Q: What does DFT (r2SCAN) give for strontium magnesium niobate (space group P-3m1)?
A: The optical permittivity ε_opt is 4.25, the lowest zone-centre optical mode frequency is -40 cm^-1 and the frequency of the highest optical mode at the Γ point (LO–TO splitting included) is 856 cm^-1.

Q: What does DFT (r2SCAN) give for LiLa2CuO4 (space group P4/mmm)?
A: The optical permittivity ε_opt is 5.20, the min. optical phonon freq. is 70 cm^-1 and the frequency of the highest optical mode at the Γ point (LO–TO splitting included) is 738 cm^-1.

Q: What does DFT (r2SCAN) give for rubidium trifluorocadmate (space group I4/mcm)?
A: The optical permittivity ε_opt is 2.31, the lowest zone-centre optical mode frequency is 28 cm^-1 and the frequency of the highest optical mode at the Γ point (LO–TO splitting included) is 497 cm^-1.

Task: estimate the hybrid DFT (HSE06) result for Al(CN2)F (space group Pmmm).
Answer: optical permittivity ε_opt 2.87, lowest zone-centre optical mode frequency 251 cm^-1 and frequency of the highest optical mode at the Γ point (LO–TO splitting included) 2382 cm^-1

Q: What does DFT (r2SCAN) give for dilithium metasilicate (space group Cmc21)?
A: The optical permittivity ε_opt is 2.56, the min. optical phonon freq. is 210 cm^-1, the frequency of the highest optical mode at the Γ point (LO–TO splitting included) is 1147 cm^-1 and the Pekar factor 1/ε_∞ − 1/ε_0 is 0.225.

Task: estimate the DFT (r2SCAN) result for Li3NbOCl5 (space group P2/m).
Answer: optical permittivity ε_opt 3.82

Task: estimate the DFT (r2SCAN) result for LiSc2H3O2 (space group R3m).
Answer: optical permittivity ε_opt 6.42, min. optical phonon freq. 170 cm^-1, frequency of the highest optical mode at the Γ point (LO–TO splitting included) 1419 cm^-1, largest principal refractive index 2.62 and largest principal Born effective charge of Sc 4.37 e

Q: What does DFT (r2SCAN) give for lithium hexafluorotantalate (space group R-3)?
A: The optical permittivity ε_opt is 2.13, the lowest zone-centre optical mode frequency is 80 cm^-1 and the frequency of the highest optical mode at the Γ point (LO–TO splitting included) is 703 cm^-1.

Q: What does DFT (r2SCAN) give for LuNiAs (space group F-43m)?
A: The optical permittivity ε_opt is 16.41.

Task: estimate the hybrid DFT (HSE06) result for LiBeAs (space group P4/nmm).
Answer: optical permittivity ε_opt 8.16, lowest zone-centre optical mode frequency 118 cm^-1 and frequency of the highest optical mode at the Γ point (LO–TO splitting included) 578 cm^-1

Task: estimate the DFT (r2SCAN) result for HgHfF6 (space group R-3).
Answer: optical permittivity ε_opt 2.41, lowest zone-centre optical mode frequency 77 cm^-1 and frequency of the highest optical mode at the Γ point (LO–TO splitting included) 618 cm^-1

Q: What does DFT (r2SCAN) give for CuZn(CN)3 (space group Ima2)?
A: The optical permittivity ε_opt is 2.22, the lowest zone-centre optical mode frequency is 7 cm^-1 and the frequency of the highest optical mode at the Γ point (LO–TO splitting included) is 2289 cm^-1.